Calculated properties

crystal  symmetry  system  theory  result
orthorhombic ScSbO₄  Cmmm, No. 65  -  DFT (r2SCAN)  lowest zone-centre optic mode frequency (negative when imaginary) 122.9 1/cm; average κ_L at 300 K 36.48 W m⁻¹ K⁻¹; directionally averaged lattice thermal conductivity at 300 K without isotope scattering 36.69 W m⁻¹ K⁻¹
tetragonal Nb₃Zn₂  I4/mmm, No. 139  -  MACE-MPA-0 (machine-learned potential)  lowest zone-centre optic mode frequency (negative when imaginary) 79.81 1/cm
Ti₂InC MAX phase  -  -2.25% uniaxial strain along [0001], other dimensions held  hybrid DFT (HSE06)  lowest zone-centre optic mode frequency (negative when imaginary) 73.81 1/cm
tetragonal In₂SiO  I4̄2d, No. 122  -  DFT (r2SCAN)  lowest zone-centre optic mode frequency (negative when imaginary) 63.61 1/cm
monoclinic Sc₂Se₃  C2/m, No. 12  -  DFT (r2SCAN)  lowest zone-centre optic mode frequency (negative when imaginary) 63.75 1/cm
tetragonal MoCo  P4/mmm, No. 123  -2% biaxial strain in the (001) plane  DFT (LDA)  lowest zone-centre optic mode frequency (negative when imaginary) 188.9 1/cm
trigonal Pt₃SSe₂Te₃  P3m1, No. 156  -  HSE06+D3(BJ)  lowest zone-centre optic mode frequency (negative when imaginary) 43.12 1/cm
epsilon-InSe  P6̄m2, No. 187  +3.38% shear strain between [1-100] and [0001]  rVV10  lowest zone-centre optic mode frequency (negative when imaginary) 16.56 1/cm